Within PBEsol on HSE06 geometries, $\mathrm{Tc_{Ti}}$ in antiferrodistortive STO (+1 charge state, S = 1, near-C1 symmetry) (remark: some of the distortion may be the host's own) is found to have a total net spin on oxygen atoms of 0.57 electrons, a total net spin on strontium atoms of 0.02 electrons, a total net spin on technetium atoms of 1.20 electrons and a total net spin on titanium atoms of 0.21 electrons.

Within DD-PBE0 on HSE06 geometries, $\mathrm{Os_{Ti}}$ in rutile titania (charge +3, spin 1/2, about D2h symmetry) is found to have a total net spin on oxygen atoms of 0.29 electrons, a total net spin on osmium atoms of 0.65 electrons and a total net spin on titanium atoms of 0.06 electrons.

A vacancy of O next to a vacancy of Si in ZrSiO4 (I41/amd) (charge -3, spin 1/2, about Cs symmetry) was studied in hybrid DFT (HSE06), where its total net spin on oxygen atoms equals 0.28 electrons, its total net spin on silicon atoms equals 0.01 electrons and its total net spin on zirconium atoms equals 0.71 electrons.

$\mathrm{Zn_{Sn}}$ in tetragonal rutile stannic oxide (Q = 0, S = 1, pseudo-C2v symmetry) was studied in r2SCAN on HSE06 geometries (remark: a lower, rearranged state exists), where its total net spin on oxygen atoms equals 2.05 electrons, its total net spin on tin atoms equals -0.04 electrons and its total net spin on zinc atoms equals -0.01 electrons.

$\mathrm{Pd_{Zn}}$ in zinc(II) oxide (ZnO) (q = -1, S = 1/2, approximate Cs symmetry) was studied in hybrid DFT (HSE06), where its total net spin on oxygen atoms equals 0.20 electrons, its total net spin on palladium atoms equals 0.77 electrons and its total net spin on zinc atoms equals 0.03 electrons.

Si on Zr's site next to interstitial O in monoclinic ZrO2 (P21/c) (charge +1, spin 1/2, about C1 symmetry) was studied in r2SCAN on HSE06 geometries, where its total net spin on oxygen atoms equals 1.01 electrons, its total net spin on silicon atoms equals -0.01 electrons and its total net spin on zirconium atoms equals 0.00 electrons.

Within DD-PBE0 on HSE06 geometries, the $\mathrm{Zr_{Y}}$-$\mathrm{V_{Y}}$ associate in cubic yttria (Ia$\bar{3}$) (defect charge -1, S = 1/2, Y positions (6 × O, d$_{avg}$ = 2.28 Å) and (6 × O, d$_{avg}$ = 2.28 Å), ~C1 point symmetry) (remark: this charge is never the stable one) is found to have a total net spin on oxygen atoms of 1.02 electrons, a total net spin on yttrium atoms of -0.02 electrons and a total net spin on zirconium atoms of 0.00 electrons.